{"formula": "bare amorphous HfO2 substrate", "case": "reaction [C2H6N]* + Ru(tmm)(CO)3 → [C2H6N]Ru(tmm)(CO)2* + CO (Ru(tmm)(CO)3 = tricarbonyl(trimethylenemethane)ruthenium) at a full inhibitor layer of (dimethylamino)trimethylsilane (bound by SiMe3(NMe2) → SiC3H9* + C2H6N*; 0.8 per nm²), 1.19 nm² of surface per supercell", "xc": "r2SCAN+rVV10", "remark": "an unconfirmed saddle; one patch of a glass that a learned potential made", "Bader net atomic charge of the reacting N at the saddle point [e]": -1.23, "Bader net atomic charge of the reacting Ru at the saddle point [e]": 0.86, "Bader net atomic charge of the reacting C at the saddle point [e]": 1.18}
{"formula": "bare Ru(0001)", "case": "reaction [C2H3O2]* + Ru(acac)2(CO)2 → [C2H3O2]Ru(acac)2(CO)* + CO (Ru(acac)2(CO)2 = bis(acetylacetonato)dicarbonylruthenium) at a full inhibitor layer of acetic acid (bound by AcOH → C2H3O2* + ½ H2; 7.6 per nm²), 1.57 nm² cell, gas at 10 Pa", "xc": "transition-state theory on optB88-vdW//r2SCAN+rVV10", "remark": "not checked against measurements; a higher saddle may lie on the way; from a constrained structure, not a true saddle; with estimated vibrations", "Arrhenius activation energy at 250 °C, relative to the adsorbed state [eV]": 2.52, "log10 of the first-order rate constant for reaction of the adsorbed species, in s⁻¹, at 250 °C": -12.9, "log10(k_−1/s⁻¹) for the reverse step at 250 °C": 1.3, "log10 of the probability of reaction per gas-surface collision at 250 °C": -25.9}
{"formula": "amorphous MoO3 with 4.1 OH per nm² (a model of molybdenum's native oxide), carrying the product of O-H* + MoCl5 → O-MoCl4* + HCl (with that O pulled off the surface)", "case": "reaction MoOCl4* + H2 → MoHOCl3* + HCl, 10 Pa gas pressure, 1.46 nm² cell", "xc": "transition-state theory on r2SCAN+rVV10", "remark": "not checked against measurements; an approximate top, which may be no true saddle; one patch of a glass that a learned potential made; the precursor's own reaction is doubtful; with estimated vibrations", "log10 of the probability of reaction per gas-surface collision at 250 °C": -14.6}
{"formula": "bare W(110) surface", "case": "reaction Hf(NEtMe)4 → Hf(NEtMe)3* + NEtMe* (Hf(NEtMe)4 = tetrakis(ethylmethylamido)hafnium) at a full inhibitor layer of butanethiol (bound by BuSH → C4H9S* + ½ H2; 6.1 per nm²), less one molecule per cell,, 1.48 nm² of surface per supercell", "xc": "rev-vdW-DF2//r2SCAN+rVV10", "remark": "not checked against measurements; from a constrained structure, not a true saddle; the reference layer relaxed to a lower form", "ΔETS (vs. separated reactants) [eV]": 6.85, "barrier height measured from the adsorbed state [eV]": 7.47, "transition-state destabilization by the inhibitor (positive if raised), inhibited minus uninhibited surface at their respective best sites [eV]": 9.55}